{"compound": "(001) triclinic Pd₃Pt₅Au₄ surface", "space_group": "P-1, no. 2", "method": "r2SCAN", "remark": "on (001), next to Au", "r2SCAN O₂(g) dissociative chemisorption barrier [eV]": 1.33, "E_TS(O₂ dissociation, r²SCAN) [eV]": 1.33, "r2SCAN energy of O₂ fragments coadsorbed on neighboring sites [eV]": 0.92}